According to SCAN, In8 N1 P7 (P3m1, #156) (remark: doubtful: the gap is so narrow that the bands may be crossed or inverted) has a calculated band gap of 0.06 eV.

At the DFT (PBEsol) level, Al1 Pt1 Ru1 Zn1 (F-43m, #216) shows a calculated band gap of 0.00 eV.

At the TASK level, the (100) surface of CaPd4In2 (P42/mnm) (7.8 Å film) shows a calculated band gap of 0.00 eV.

At the HISS+SOC level, Ir1 Pt1 Sn4 Sr2 (Amm2, #38) shows a calculated band gap of 0.00 eV.

At the hybrid DFT (HSE06) level, the (11-20) Co3 Ni2 Pt1 surface (P3m1, #156) (7.7 Å film) shows a calculated band gap of 0.00 eV.

According to DFT (LDA), the (100) Ag2 S3 surface (Fdd2, #43) (15.0 Å film) has a calculated band gap of 0.84 eV.

At the DFT (PBEsol) level, the (101) Ca1 La2 Pd2 surface (P4/mbm, #127) (12.7 Å film) shows a calculated band gap of 0.00 eV.

At the HISS level, the (100) surface of KSnBr3 (Cmcm) (6.4 Å film) shows a calculated band gap of 2.11 eV.